With B2GP-PLYP-D3(BJ)//ωB97X-D3(BJ), we obtain for the gas-phase dipolar dissociation e⁻ + NbCl$_{5}$(C$_{2}$H$_{4}$) → NbCl$_{5}$⁻ + C$_{2}$H$_{4}$⁺ + e⁻ (remark: not checked against measurements) a 0 K thermochemical threshold energy of 7.51 eV.
With r²SCAN-D4/SMD//B3LYP-D4, we obtain for the aqueous oxidation of the Si-H bond of SiH2(OH)-H by peracetic acid (3 further explicit waters, etchant at 1 mol/L, multistep oxidation) (remark: this method missed its lab check) a free energy of the pre-reaction complex with respect to the isolated reactants at 25 °C of 14.3 kJ mol⁻¹, a Gibbs free energy of the first transition state (Si-O bond formation and 2 H transfers) relative to the separated reactants at 25 °C of 52.4 kJ mol⁻¹, a Gibbs free energy of the first intermediate (adduct) relative to the separated reactants at 25 °C of 53.0 kJ mol⁻¹, a Gibbs free energy of the second intermediate (adduct) relative to the separated reactants at 25 °C of 30.8 kJ mol⁻¹, a Gibbs energy of the third transition state relative to the separated reactants (H-O forms, Si-H breaks, O-O breaks and 3 H transfers, 25 °C) of 49.1 kJ/mol and a ΔG$_{PC}$ relative to isolated reactants (T = 25 °C) of -423.8 kJ mol⁻¹.
With r²SCAN+rVV10//rev-vdW-DF2, we obtain for NiCl$_{2}$ adsorbed on the mixed nickel/silicon-terminated (111) face of NiSi already covered with 6.9 chlorine atoms per square nanometer (lateral cell area: 1.16 nm²) (remark: the same calculation in rev-vdW-DF2 missed its lab check on clean surfaces; the layer rearranges into a higher form than its reference, and a lower one may exist; it may split as it lands) an E$_{ads}$ − E$_{ads}$(clean surface), positive if weaker of 1.73 eV.
With HSE06, we obtain for Ca on Al's site next to Si on Al's site in alpha-Al2O3 (R-3c) (charge -1, spin 1/2, about C1 symmetry, nucleus: O with 1 Si at 1.72 Å and 3 Al at 1.90 to 2.06 Å, 1.72 Å from the atom with the most spin) (remark: this charge is never the stable one) an isotropic ¹⁷O hyperfine constant A$_{iso}$ of -75.2 MHz, a ¹⁷O anisotropic HFCC A$_{aniso}$ (A∥ = A$_{iso}$ + 2A_aniso) of -6.40 MHz, a nuclear quadrupole coupling constant of ¹⁷O of -2.79 MHz, a quadrupole asymmetry parameter of 0.78, an atomic spin population (Voronoi partitioning) of 0.042 electrons and a net s-electron spin within the atom's projector augmented-wave sphere of 0.008 electrons.
With r²SCAN, we obtain for an indium–oxygen divacancy in bixbyite In$_{2}$O$_{3}$ (Ia-3) (on In bonded to 6 O at 2.19 Å on average, magnetization 2 μB per cell at charge +3 and 1 μB per cell at charge +2) (remark: the same atoms are lower as another defect; one charge would lose its carrier to a band; the host also self-traps holes; such energies were too low in their lab check) a vertical photoionisation energy for hole release from charge state +3 of 0.44 eV.
With ωB97M-V//ωB97X-D3(BJ), we obtain for the product complex of the gas-phase abstraction Ru(C2H5)Cp(CO)2 + O → Ru(CH3CH)Cp(CO)2 + OH (triplet) (remark: not checked against measurements) a ΔH(298 K) relative to separated reactants of -56.5 kJ mol⁻¹.
Calculations on an extra Ir atom in amorphous Si2N2O (charge +2, Fermi level at mid-gap, mean over cells' lowest sites) with r²SCAN+rVV10 on r²SCAN geometries (remark: not checked against measurements; a learned potential made the glass; the guest binds to a flaw of the glass in some cells) yield a solution energy with bulk iridium as the reference state of 5.76 eV and a formation energy with μ_Ir set to the energy of an isolated Ir atom of -1.82 eV.
With DD-PBE0 on HSE06 geometries, we obtain for silicon-site boron paired with silicon-site phosphorus in HfSiO$_{4}$ (I4$_{1}$/amd) (charge -1, spin 1/2, about C1 symmetry, nucleus: Hf with 8 O at 2.11 to 2.27 Å, 3.48 Å from the atom with the most spin) (remark: this charge is never the stable one; the isotropic part lacks core polarization) an isotropic component of the ¹⁷⁷Hf hyperfine tensor of -6.81 MHz and a ¹⁷⁷Hf anisotropic hyperfine parameter b (A∥ = a + 2b) of 0.32 MHz.